When triclinic NiV₂O₆ (nickel metavanadate) in P1̄, no. 2 is calculated with r2SCAN+U+rVV10, the r2SCAN+U BTE 4ph share of heat-carrying phonon scattering at T = 300 K is 5.0 % and the r2SCAN+U BTE phonon MFP at 50% thermal conductivity accumulation at 300 K is 38.7 nm.
We ran r2SCAN+U on tetragonal tin vanadium oxide SnVO₄ in I4₁md, no. 109 (temperature: 300) and found that its r2SCAN+U BTE 4ph share of heat-carrying phonon scattering at T = 300 K is 22.2 % and its r2SCAN+U BTE phonon MFP at 50% thermal conductivity accumulation at 300 K is 8.4 nm.
When monoclinic cadmium platinum oxide Cd₂Pt₃O₈ in C2/m, no. 12 is calculated with r2SCAN+U, the r2SCAN+U BTE 4ph share of heat-carrying phonon scattering at T = 300 K is 5.7 %.
When monoclinic strontium cobalt ruthenium oxide SrCoRuO₅ in P2₁/c, no. 14 (temperature: 300) is calculated with r2SCAN+U, the r2SCAN+U BTE 4ph share of heat-carrying phonon scattering at T = 300 K is 3.4 % and the r2SCAN+U BTE phonon MFP at 50% thermal conductivity accumulation at 300 K is 30.7 nm.
When orthorhombic strontium iron titanium oxide Sr₃FeTiO₇ in Aea2, no. 41 (temperature: 300) is calculated with r2SCAN+U, the r2SCAN+U BTE 4ph share of heat-carrying phonon scattering at T = 300 K is 8.2 % and the r2SCAN+U BTE phonon MFP at 50% thermal conductivity accumulation at 300 K is 30.5 nm.
When Ga2VO4 in P4122 (temperature: 300) is calculated with r2SCAN+U, the r2SCAN+U BTE 4ph share of heat-carrying phonon scattering at T = 300 K is 2.4 % and the r2SCAN+U BTE phonon MFP at 50% thermal conductivity accumulation at 300 K is 180.8 nm.
When CaV4O10 in P-1 (temperature: 300) is calculated with r2SCAN+U, the r2SCAN+U BTE 4ph share of heat-carrying phonon scattering at T = 300 K is 8.0 % and the r2SCAN+U BTE phonon MFP at 50% thermal conductivity accumulation at 300 K is 33.1 nm.
We ran r2SCAN+U on monoclinic dysprosium nickel platinum oxide Dy₂NiPtO₆ in P2₁/c, no. 14 (temperature: 300) and found that its r2SCAN+U BTE 4ph share of heat-carrying phonon scattering at T = 300 K is 14.0 % and its r2SCAN+U BTE phonon MFP at 50% thermal conductivity accumulation at 300 K is 40.6 nm.
We ran r2SCAN+U on neltnerite (Mn₆CaSiO₁₂) (temperature: 300) and found that its r2SCAN+U BTE 4ph share of heat-carrying phonon scattering at T = 300 K is 11.4 % and its r2SCAN+U BTE phonon MFP at 50% thermal conductivity accumulation at 300 K is 29.2 nm.
When Ruddlesden-Popper MnSr₂O₄ (temperature: 300) is calculated with r2SCAN+U, the r2SCAN+U BTE 4ph share of heat-carrying phonon scattering at T = 300 K is 6.0 % and the r2SCAN+U BTE phonon MFP at 50% thermal conductivity accumulation at 300 K is 44.9 nm.
We ran r2SCAN+U on calcium-ferrite-type SnFeNaO₄ (temperature: 300) and found that its r2SCAN+U BTE 4ph share of heat-carrying phonon scattering at T = 300 K is 8.1 % and its r2SCAN+U BTE phonon MFP at 50% thermal conductivity accumulation at 300 K is 27.2 nm.
We ran r2SCAN+U on Al2MoO6 in P42/mnm and found that its r2SCAN+U BTE 4ph share of heat-carrying phonon scattering at T = 300 K is 4.1 % and its relative increase in r²SCAN+U κph at T = 300 K with isotope scattering switched off is 2.2 %.
We ran r2SCAN+U on HfVO4 in P2/c (temperature: 300) and found that its r2SCAN+U BTE 4ph share of heat-carrying phonon scattering at T = 300 K is 3.6 % and its r2SCAN+U BTE phonon MFP at 50% thermal conductivity accumulation at 300 K is 43.4 nm.
When trigonal KNiIO₆ (potassium nickel(IV) periodate) in P312, no. 149 is calculated with r2SCAN+U, the r2SCAN+U BTE 4ph share of heat-carrying phonon scattering at T = 300 K is 11.0 %.
When scheelite-type strontium molybdate is calculated with r2SCAN+U, the r2SCAN+U BTE 4ph share of heat-carrying phonon scattering at T = 300 K is 7.4 %.
When orthorhombic beryllium rhodium oxide BeRh₂O₄ in Pnma, no. 62 is calculated with r2SCAN+U, the r2SCAN+U BTE 4ph share of heat-carrying phonon scattering at T = 300 K is 1.6 %.
When NiAsO3 in P-31m (temperature: 300, grain: 50) is calculated with r2SCAN+U, the r2SCAN+U BTE 4ph share of heat-carrying phonon scattering at T = 300 K is 3.1 %, the r2SCAN+U BTE phonon MFP at 50% thermal conductivity accumulation at 300 K is 88.6 nm and the r2SCAN+U lattice thermal conductivity at 300 K for a grain size of 50 nm, normalized to the bulk value is 40 %.
We ran r2SCAN+U on monoclinic rubidium chromium vanadium oxide RbCrV₂O₇ in P2₁/c, no. 14 (temperature: 300) and found that its r2SCAN+U BTE 4ph share of heat-carrying phonon scattering at T = 300 K is 17.2 % and its r2SCAN+U BTE phonon MFP at 50% thermal conductivity accumulation at 300 K is 3.9 nm.
When monoclinic AgAsO₄ in C2/c, no. 15 is calculated with r2SCAN+U, the r2SCAN+U BTE 4ph share of heat-carrying phonon scattering at T = 300 K is 17.2 %.
When orthorhombic Ni₃V₂O₈ (nickel orthovanadate) in Cmce, no. 64 (temperature: 300) is calculated with r2SCAN+U+rVV10, the r2SCAN+U BTE 4ph share of heat-carrying phonon scattering at T = 300 K is 3.0 % and the r2SCAN+U BTE phonon MFP at 50% thermal conductivity accumulation at 300 K is 89.4 nm.
We ran r2SCAN+U on cubic SrCu₃Ti₄O₁₂ (strontium copper titanate) in Im3̄, no. 204 and found that its r2SCAN+U BTE 4ph share of heat-carrying phonon scattering at T = 300 K is 8.0 %.
We ran r2SCAN+U on TiV2O4 in Cmmm (temperature: 300) and found that its r2SCAN+U BTE 4ph share of heat-carrying phonon scattering at T = 300 K is 12.8 % and its r2SCAN+U BTE phonon MFP at 50% thermal conductivity accumulation at 300 K is 21.5 nm.
We ran r2SCAN+U on orthorhombic lanthanum molybdenum oxide LaMoO₃ in Pnma, no. 62 (temperature: 300) and found that its r2SCAN+U BTE 4ph share of heat-carrying phonon scattering at T = 300 K is 7.7 % and its r2SCAN+U BTE phonon MFP at 50% thermal conductivity accumulation at 300 K is 43.9 nm.
When α-magnesium pyrovanadate is calculated with r2SCAN+U, the r2SCAN+U BTE 4ph share of heat-carrying phonon scattering at T = 300 K is 3.8 %.
We ran r2SCAN+U on orthorhombic titanium tin oxide TiSnO₄ in Cmmm, no. 65 and found that its r2SCAN+U BTE 4ph share of heat-carrying phonon scattering at T = 300 K is 19.8 %.
We ran r2SCAN+U on cubic CaCu₃Ti₄O₁₂ (calcium copper titanate) in Im3̄, no. 204 and found that its r2SCAN+U BTE 4ph share of heat-carrying phonon scattering at T = 300 K is 6.8 %.
When double perovskite Ba2NiMoO6 in Fm-3m (temperature: 300) is calculated with r2SCAN+U, the r2SCAN+U BTE 4ph share of heat-carrying phonon scattering at T = 300 K is 6.8 % and the r2SCAN+U BTE phonon MFP at 50% thermal conductivity accumulation at 300 K is 32.3 nm.
We ran r2SCAN+U on monoclinic bismuth magnesium manganese oxide Bi₂MgMnO₆ in P2₁/c, no. 14 (temperature: 300, grain: 50) and found that its r2SCAN+U BTE 4ph share of heat-carrying phonon scattering at T = 300 K is 13.0 %, its r2SCAN+U BTE phonon MFP at 50% thermal conductivity accumulation at 300 K is 21.4 nm and its r2SCAN+U lattice thermal conductivity at 300 K for a grain size of 50 nm, normalized to the bulk value is 79.5 %.
We ran r2SCAN+U on Gd3CuO6 in P-1 (temperature: 300) and found that its r2SCAN+U BTE 4ph share of heat-carrying phonon scattering at T = 300 K is 14.4 % and its r2SCAN+U BTE phonon MFP at 50% thermal conductivity accumulation at 300 K is 19.0 nm.
We ran r2SCAN+U on tetragonal cadmium manganese tin oxide CdMnSnO₄ in P4₁22, no. 91 (temperature: 300) and found that its r2SCAN+U BTE 4ph share of heat-carrying phonon scattering at T = 300 K is 4.0 % and its r2SCAN+U BTE phonon MFP at 50% thermal conductivity accumulation at 300 K is 126.8 nm.
We ran r2SCAN+U on rock salt calcium oxide in Fm3̄m, no. 225 and found that its r2SCAN+U BTE 4ph share of heat-carrying phonon scattering at T = 300 K is 10.3 %.
We ran r2SCAN+U on orthorhombic GaSbO₄ (gallium antimonate) in Cmmm, no. 65 and found that its r2SCAN+U BTE 4ph share of heat-carrying phonon scattering at T = 300 K is 4.0 %.